First-principles data

With DFT-LDA, we obtain for ordered HgS0.8Se0.2 (Imm2, No. 44) (remark: doubtful: it includes the strain energy of another functional's geometry) a formation energy of -0.25 eV per atom.
Calculations on ZrO2 (zirconium oxide) (P42/nmc, No. 137) with DFT (r2SCAN) yield a formation energy of -3.72 eV per atom. In experiments on ZrO2 (monoclinic, P21/c), the formation enthalpy is -262.3 kcal/mol, or -3.791 eV/atom (298 K).